compound	case	method	remark	ZPL energy for hole capture by the 0 charge state [eV]	reorganization energy for hole capture by the q = 0 defect [eV]	avg. phonon energy (h⁺ capture at q = 0) [meV]	lower limit of the Huang-Rhys parameter for hole capture at q = 0	ΔEb (classical, nonradiative hole capture, q = 0) [eV]	peak emission energy Eem for hole capture at charge 0 (if radiative) [eV]
α-O5V2	Cl incorporated on the O sublattice, 4e Wyckoff site, (x, y, z) = (0.25, 0.1, 0.49)	r2SCAN+rVV10 with HSE06 band edges	further charges may be stable	2.75	0.50	89	5.6	2.57	2.26